Q: What does SevenNet-l3i5 (machine-learned potential) give for Sn5C4O (space group R-3m, No. 166)?
A: The elastic stiffness coefficient c11 is 205.7 GPa, the elastic stiffness coefficient c12 is 117.3 GPa, the elastic stiffness coefficient c13 is 94.78 GPa, the elastic stiffness coefficient c33 is 243.6 GPa and the elastic stiffness coefficient c44 is -409.3 GPa.

Task: estimate the PBEsol result for Pt3Cu5 (space group Cmmm, No. 65).
Answer: formation energy from the elements -0.1 eV atom⁻¹